Calculated properties

## zinc blende SiGe, biaxial ε∥ = +1.2%, (111) plane
WC results
strain energy per atom: 3.591 meV per atom
mean in-plane stress (negative in compression): 2.225 GPa